compound  symmetry  system  theory  interstitial formation energy at mid-gap (elemental reference) [eV]
WO3  P21/c  interstitial Co  the study of a defect (r²SCAN, against HSE06's band edges)  -2.01
wolframite-type MoMgO4  -  Na interstitial defect  the study of a defect (r²SCAN, against HSE06's band edges, with one trapped carrier's self-interaction removed)  -1.58